Be substituting for Fe in FeSi2 (P4/mmm) (1 in 8) was studied in BEEF-vdW, where its substitutional energy equals 2.08 eV.
Within r2SCAN meta-GGA, Ga_Sn (site 2 of 2) in ordered Sn0.375Si0.625 (#115) (1 of 12 replaced) is found to have a substitutional energy of -0.06 eV.
The (110) face of WRu2Si (#123) (6.0 Å thick layer) was studied in r2SCAN meta-GGA, where its WF equals 4.76 eV.
Within PET-OMat-S (machine-learned potential), Rb3K2CuAs2 (#166) is found to have an atomic volume of 34.1 Å^3/atom.
RhPt (I41/amd) was studied in r2SCAN+SOC, where its DOS within ~0.2 eV of EF equals 1.601 states/eV per atom and its average band velocity magnitude at EF equals 3.454 10⁵ m/s.
Within GGA-PBEsol, ordered Ir3Sn0.25Ge0.75 (#111) is found to have a DOS within ~0.4 eV of EF of 0.656 states/eV per atom and a ΔH_mix relative to Ir3Ge (I4/mcm) and Ir3Sn (I4/mcm) of 21.53 meV per atom.
In_Zn in Ni6Zn2N (#123) (1 of 8 replaced) was studied in r2SCAN+SOC, where its substitutional energy equals 0.33 eV.
V_Pd× (site 4 of 5) in MnPd12Sb3 (#123) (32-atom host supercell) was studied in GGA-PBEsol, where its DOS within ~0.4 eV of EF equals 0.458 states/eV per atom, its spin polarization P close to the Fermi level equals -1.86 %, its total magnetization of the cell equals 9.631 μ_B and its maximum spin magnetic moment on a single atom equals 4.093 μ_B.
Within HSE06 hybrid DFT, the (110) face of MoCu5 (#123) (5.4 Å thick layer) (remark: doubtful: it includes the strain energy of another functional's geometry) is found to have a surface energy of 1.87 J/m².
La substituting for Y in YMnCrSi2 (I-4m2) (1 in 5) was studied in GGA-PBEsol, where its DOS within ~0.4 eV of EF equals 0.897 states/eV per atom, its spin polarization P close to the Fermi level equals -6.29 %, its total magnetization of the cell equals 0.877 μ_B and its maximum spin magnetic moment on a single atom equals 2.249 μ_B.
Within BEEF-vdW, CoCuSn6 (#148) is found to have a calculated band-gap energy of 0.00 eV.
Sb substituting for P in Rb2K2HgP2 (R-3m) (1 in 8) was studied in AM05, where its calculated largest Eg near the Fermi energy equals 0.858 eV and its calculated energy of the lowest unoccupied state relative to the highest occupied state equals 0.858 eV.